Computed values

At the r2SCAN meta-GGA level, Ti as a dilute alloying solute in beta-ZrSi (space group Cmcm) shows an enthalpy of solution of Ti substituting for Zr of -1.31 eV, an enthalpy of solution of Ti substituting for Zr at the solubility limit of 0.27 eV and a Ti_Zr defect relaxation volume ΔV$_{rel}$ of -5.1 Å^3.